Computed values

At the ωB97X-D3(BJ) level, the initial complex formed between GaF₃ and HCl in the gas phase before protolytic cleavage to GaClF₂ and HF (S = 0) shows a Ga-F distance (bond that the reaction breaks) of 1.76 Å, a Ga-F Mayer bond order (bond that the reaction breaks) of 0.97, a H-Cl distance (bond that the reaction breaks) of 1.29 Å, a H-Cl Mayer bond order (bond that the reaction breaks) of 0.94, a Ga-Cl distance (bond that the reaction forms) of 2.52 Å and a Ga-Cl Mayer bond order (bond that the reaction forms) of 0.35.